Calculated properties

compound  space group  system  functional  remark  result
Zr2CrIr2CuAl2  P-4m2  In substituting for Ir (site 2 of 2), 1 in 8  PBEsol+DMFT  -  maximum dynamically screened moment of a d shell in the paramagnetic state 3.073 μ_B; largest instantaneous d-shell magnetic moment 3.414 μ_B
Ga5Rh2(0 0 1) slab  C2/c  d_slab = 10.7 Å  HISS  -  theoretical energy gap 0.00 eV
Hf4CuGaC2  P-6m2  Zn substituting for Cu, 1 in 4  PET-OMat-S (machine-learned potential)  -  ΔE_sub -0.36 eV
VZrHfS6  R3  neutral Zr-site vacancy, relative to the pure elements, supercell of 36 atoms  r²SCAN+D3(BJ)  -  formation enthalpy 7.32 eV
ZnPtHf(1 0 0) slab  Cmcm  d_slab = 6.5 Å  r2SCAN  -  γ_surf 2.01 J m⁻²
Ga2Al4PN5  C2  -  PBEsol  doubtful: the gap is so narrow that the bands may be inverted  direction-averaged hole mass mh (harmonic mean) 0.383 mₑ
Ta2SnO6  C2/m  (110) surface, 3.5 Å film  PBEsol  doubtful: the cell's symmetry or starting geometry may have kept it from a lower structure  E_vac − E_CBM 3.91 eV
Ta2NbP3  -  (10-10) film, about 10 Å thick ({11-20} on the underlying hexagonal axes), with Mo for the outermost Ta  HSE06  -  theoretical energy gap 0.00 eV
RbSO2H  C2/m  neutral O-site vacancy (site 2 of 3), relative to the pure elements, supercell of 40 atoms  BEEF-vdW  doubtful: it includes the strain energy of another functional's geometry  formation enthalpy 2.65 eV
Ga3AlSiO8  Cm  N substituting for O (site 6 of 8), 1 in 16  PBEsol  -  cell spin magnetic moment 1 μ_B; maximum local spin moment 0.529 μ_B
lithium azide  R-3m  N-site O (1-fold site), 1 in every 24 substituted  HSE06  doubtful: the cell's symmetry or starting geometry may have kept it from a lower structure  theoretical widest band gap in the vicinity of the Fermi level 3.160 eV; theoretical HOMO-LUMO gap 0.980 eV; maximum local spin moment 0.376 μ_B
NiGa15Co16  Fm-3m  -  rev-vdW-DF2  -  DOS near EF (about ±0.4 eV) 0.663 states/eV per atom
ZrS2Br2  -  Sb substituting for S (site 1 of 2) in a sheet, 8.33% Sb  r2SCAN  doubtful  E_vac − E_CBM 5.03 eV
Nb2CSSe  P3m1  two-dimensional (2D) nanosheet, number of layers: 2  rVV10  -  DOS near EF (about ±0.2 eV) 0.245 states/eV per atom
SnMg4Te2Se3  Cm  -  PBEsol  doubtful  electron effective mass m* 1.00 mₑ
TlAsTe2(11-20) slab  R3m  d_slab = 8.3 Å  HSE03  doubtful: it includes the strain energy of another functional's geometry  γ_surf 0.10 J m⁻²
Mg2NiO3  P-3m1  (11-20) surface, 4.5 Å film  PBEsol  -  γ_surf 2.06 J m⁻²
Chevrel-phase Mo6KS8  -  neutral O interstitial, 30-site supercell  r2SCAN  -  DOS near EF (about ±0.4 eV) 0.461 states/eV per atom
Al6CoGe2  P-62m  -  HISS  -  DOS near EF (about ±0.2 eV) 0.151 states/eV per atom
scheelite-type barium tungsten oxide  -  W-site Ir, 1 in every 4 substituted  mBEEF  -  cell spin magnetic moment 1 μ_B; maximum local spin moment 0.419 μ_B
1T-palladium diselenide  -  Pd-site Ni, 1 in every 9 substituted  r²SCAN+rVV10  -  cell parameter a 3.727 Å; c-axis lattice parameter 4.924 Å; average nearest-neighbor distance at the 6-coordinate dopant site 2.409 Å; ΔV/V (per-atom volumes) -0.952 %
AlGa8Pd6  R-3  neutral Ga-site vacancy (6-fold site), relative to the pure elements, supercell of 30 atoms  PBEsol  -  formation enthalpy 1.41 eV
MgLaNS  Pmc21  -  r2SCAN  -  cell parameter a 3.809 Å; cell parameter along the b axis 6.162 Å; c-axis lattice parameter 6.764 Å; theoretical density 4.378 g cm⁻³; average distance from each atom to its closest neighbor 2.248 Å; average nearest-neighbor distance around S (CN = 2) 2.455 Å
D022 Ni3W(1 0 0) slab  -  d_slab = 3.5 Å  r2SCAN  -  DOS near EF (about ±0.2 eV) 1.220 states/eV per atom
V3Fe2  P4/mmm  (110) surface, 8.1 Å film  r2SCAN  doubtful  average distance from each atom to its closest neighbor 2.488 Å; slab thickness between the outermost nuclei 6.342 Å; shortest nearest-neighbor distance 2.440 Å
FeCrVSi  F-43m  neutral antisite vanadium on the Fe sublattice, 32-site supercell  r2SCAN  doubtful  DOS near EF (about ±0.4 eV) 0.591 states/eV per atom; DOS spin polarization near EF -74.27 %; cell spin magnetic moment 10.95 μ_B; maximum local spin moment 1.734 μ_B
CuNi3La  Imma  neutral Ni-site vacancy (6-fold site), 30-site supercell  HSE06  -  DOS near EF (about ±0.4 eV) 0.359 states/eV per atom
HfTi2Al2  P4/mbm  (100) surface, 7.4 Å film  HSE06  -  theoretical energy gap 0.00 eV
GaIn5As6  P3m1  As-site P (site 6 of 6), 1 in every 18 substituted  r2SCAN  -  cell parameter a 4.249 Å; c-axis lattice parameter 21.02 Å; average nearest-neighbor distance at the 4-coordinate dopant site 2.563 Å; ΔV/V (per-atom volumes) -0.662 %
Pt2NiCuAl6  P3m1  Zn substituting for Al (next to 3 Cu and 3 Pt), 1 in 24  r²SCAN+SOC  -  DOS near EF (about ±0.4 eV) 0.196 states/eV per atom
TaCu  -  (101) film, about 10 Å thick ({221} on the underlying cubic axes), with Ag for the outermost Cu  HSE06  -  work function φ 4.49 eV
HgPd2MgSr  F222  -  HSE06  -  DOS near EF (about ±0.4 eV) 0.296 states/eV per atom